Simulation summary

Calculations on a short-circuited TiN(111)/AlN(0001)/TiN(111) capacitor with a wurtzite film and Ti-terminated electrodes (16 cation layers thick, rock-salt TiN strained to match the film, abrupt interfaces, single domain) with RPBE on r²SCAN+rVV10 geometries (remark: the same calculation in r2SCAN+rVV10 missed its lab check; sensitive to spin; includes any change in the interface's bonding) yield a Φn(P away from electrode) − Φn(P toward electrode) of -0.33 eV. With PBEsol on r²SCAN+rVV10 geometries, we obtain for a tetragonal P4mm PbTiO3(001) ferroelectric capacitor with Pt(001) electrodes under short-circuit boundary conditions (17 cation planes thick, ending in TiO2, fcc Pt strained to fit the film, abrupt single-domain model, with Zr in place of all the outermost cations at its top interface, at the bottom electrode) (remark: the same calculation in r2SCAN+rVV10 missed its lab check; a band edge is near the Fermi level in r2SCAN+rVV10, so carriers may spill into the film; includes any change in the interface's bonding) a Φn(P away from electrode) − Φn(P toward electrode) of 0.50 eV. Calculations on ferroelectric orthorhombic (Pca2_1) ZrO2(001) sandwiched between RhAl(110) electrodes under short-circuit conditions (single-domain film of 8 cation layers, sharp interfaces, RhAl (CsCl structure) strained to the film lattice, P relative to cubic fluorite) with PBEsol with a finer k-mesh on r²SCAN+rVV10 geometries (remark: the same calculation in r2SCAN+rVV10 missed its lab check; includes any change in the interface's bonding) yield a Φn(P away from electrode) − Φn(P toward electrode) of -0.15 eV. Calculations on a shorted capacitor of wurtzite Al0.67Sc0.33N (0001) between Ir(110) electrodes (8 cation planes thick, ordered alloy with zigzag chains of the rarer cation, fcc Ir strained to fit the film, abrupt single-domain model) with r²SCAN+rVV10 (remark: this method missed its lab check; includes any change in the interface's bonding) yield a Φn(P away from electrode) − Φn(P toward electrode) of 0.65 eV, a thick-film-scaled change in the interfacial barrier EC − EF on ferroelectric switching (P away from minus toward the electrode) of 0.69 eV and an effective screening length of the electrodes of 0.029 Å.